DFT results

ZrTaV6 [Amm2, No. 38] was studied in HSEsol, where its density of electronic states g(E) within roughly 0.2 eV on either side of the Fermi level equals 0.833 states/eV per atom.
Within r²SCAN, In [I4/mmm, No. 139] is found to have a density of electronic states g(E) within roughly 0.2 eV on either side of the Fermi level of 0.430 states/eV per atom and an average band velocity magnitude at EF of 15.70 10⁵ m/s.
Fe2Mn3Pt2Ni [Amm2, No. 38] was studied in r²SCAN, where its density of electronic states g(E) within roughly 0.2 eV on either side of the Fermi level equals 0.954 states/eV per atom, its degree of spin polarisation around EF equals -21.30 % and its maximum spin magnetic moment on a single atom equals 3.442 μB.
Within SCAN, Mg2Cd2ZnTe5 [R3m, No. 160] is found to have a density of electronic states g(E) within roughly 0.2 eV on either side of the Fermi level of 0.311 states/eV per atom.
Within LAK, TaTiPt2 [P4/mmm, No. 123] is found to have a density of electronic states g(E) within roughly 0.2 eV on either side of the Fermi level of 1.016 states/eV per atom and an average band velocity magnitude at EF of 4.419 10⁵ m/s.
Within PBEsol, Co3SiTe4 [I-42m, No. 121] is found to have a density of electronic states g(E) within roughly 0.2 eV on either side of the Fermi level of 1.079 states/eV per atom.
Within LDA, MoIrNi [P21/m, No. 11] ((001) plane strained biaxially by -1%) is found to have a density of electronic states g(E) within roughly 0.2 eV on either side of the Fermi level of 0.748 states/eV per atom.
Within PBEsol, AgCuCl6 [R-3, No. 148] (at 3 GPa) is found to have a density of electronic states g(E) within roughly 0.2 eV on either side of the Fermi level of 0.923 states/eV per atom.
Within PBEsol, CaRhFeAsP [Imm2, No. 44] (shear strain of +0.75% between the [010] and [001] directions) (remark: doubtful: it relaxed to a cell whose proportions differ from the given one's by over 8%) is found to have a density of electronic states g(E) within roughly 0.2 eV on either side of the Fermi level of 0.485 states/eV per atom, an E(ε) − E(0) of 0.162 meV atom⁻¹ and a σ_shear of 0.471 GPa.
CrHgO2 [R-3m, No. 166] was studied in r²SCAN, where its density of electronic states g(E) within roughly 0.2 eV on either side of the Fermi level equals 0.375 states/eV per atom, its average band velocity magnitude at EF equals 3.772 10⁵ m/s, its degree of spin polarisation around EF equals 78.55 % and its maximum spin magnetic moment on a single atom equals 2.567 μB.
Within BEEF-vdW, Y4Si5Ge [C2/m] (-0.5% uniaxial strain along [001]) is found to have a density of electronic states g(E) within roughly 0.2 eV on either side of the Fermi level of 0.278 states/eV per atom.
V6MoFe [Pm-3, No. 200] was studied in HSE06, where its density of electronic states g(E) within roughly 0.2 eV on either side of the Fermi level equals 0.625 states/eV per atom.
Al2Ge3 [Fmmm, No. 69] was studied in HSE06, where its density of electronic states g(E) within roughly 0.2 eV on either side of the Fermi level equals 0.368 states/eV per atom.
Experiment gives CoNi (Fm-3m) at ambient pressure an ordered moment of 1.8 μB (for Co, neutron diffraction). Within PBEsol, CoNi [Pmma, No. 51] (at 5 GPa) is found to have a density of electronic states g(E) within roughly 0.2 eV on either side of the Fermi level of 1.034 states/eV per atom, an average band velocity magnitude at EF of 2.645 10⁵ m/s, a degree of spin polarisation around EF of -71.84 %, a maximum spin magnetic moment on a single atom of 1.675 μB and an orbital moment of the most magnetic element of 0.068 μB.
TiTa5Ge3 [R3, No. 146] ((0001) plane strained biaxially by +1.6%) was studied in r2SCAN+SOC, where its density of electronic states g(E) within roughly 0.2 eV on either side of the Fermi level equals 0.435 states/eV per atom.
Within r²SCAN, Ti5Nb [Amm2, No. 38] (-1% [001] uniaxial strain) is found to have a density of electronic states g(E) within roughly 0.2 eV on either side of the Fermi level of 1.207 states/eV per atom, an E(ε) − E(0) of 0.828 meV atom⁻¹ and a σ (uniaxial, tension positive) of -0.945 GPa.